DFT results

InPd<sub>3</sub> (space group Pm-3m) | DFT (LDA) | density of states N(E) averaged over approximately E<sub>F</sub> ± 0.4 eV: 0.738 states/eV per atom
InPd<sub>2</sub> (space group Pnma) | DFT-HSE06 | density of states N(E) averaged over approximately E<sub>F</sub> ± 0.4 eV: 0.307 states/eV per atom
Cd<sub>2</sub>Gd (space group P6/mmm), Gd-site Lu (Lu<sub>Gd</sub>), 25% Lu | LDA (VWN) | density of states N(E) averaged over approximately E<sub>F</sub> ± 0.4 eV: 1.390 states/eV per atom | spin polarization around the Fermi energy: -48.71 % | M<sub>tot</sub> per cell: 22.01 μB | maximum site-projected spin moment: 7.039 μB
Zr3S4Te2 (space group P3m1) | r2SCAN+D3(BJ) | density of states N(E) averaged over approximately E<sub>F</sub> ± 0.4 eV: 0.242 states/eV per atom
InMg<sub>2</sub>Ni<sub>3</sub> (space group P6<sub>3</sub>/mmc), neutral missing In atom (v<sub>In</sub>), 36-atom cell | HISS | density of states N(E) averaged over approximately E<sub>F</sub> ± 0.4 eV: 0.400 states/eV per atom
NTiZr (space group Pmmn), N-site P (P<sub>N</sub>), 1 in 8 | DFT-HSE06 | density of states N(E) averaged over approximately E<sub>F</sub> ± 0.4 eV: 0.475 states/eV per atom
CoW (space group P6<sub>3</sub>/mmc), Co-site Al (Al<sub>Co</sub>), 1 in 18 | DFT-HSE06 | density of states N(E) averaged over approximately E<sub>F</sub> ± 0.4 eV: 0.541 states/eV per atom
CNTa<sub>4</sub> (space group C2/m), neutral N self-interstitial (N<sub>i</sub>), 36-atom cell | r2SCAN+D3(BJ)-ATM | density of states N(E) averaged over approximately E<sub>F</sub> ± 0.4 eV: 0.345 states/eV per atom
Ca<sub>2</sub>Pd<sub>2</sub>Zn (space group C2/m) | DFT-HSE06 | density of states N(E) averaged over approximately E<sub>F</sub> ± 0.4 eV: 0.335 states/eV per atom
MgLaNi2Si2 (space group C2/m), Fe substituting for Ni, 1 in 8 | DFT-r2SCAN | density of states N(E) averaged over approximately E<sub>F</sub> ± 0.4 eV: 0.554 states/eV per atom | spin polarization around the Fermi energy: 2.85 % | M<sub>tot</sub> per cell: 1.859 μB | maximum site-projected spin moment: 2.184 μB
CN<sub>5</sub>Ta<sub>5</sub>W (space group Pm), N-site F (F<sub>N</sub>) (site 1 of 5), 1 in 10 | DFT-HSE06 | density of states N(E) averaged over approximately E<sub>F</sub> ± 0.4 eV: 0.222 states/eV per atom
HfN<sub>2</sub>Ti (space group P6<sub>3</sub>/mmc), neutral N self-interstitial (N<sub>i</sub>), 32-atom cell | rev-vdW-DF2 | density of states N(E) averaged over approximately E<sub>F</sub> ± 0.4 eV: 0.179 states/eV per atom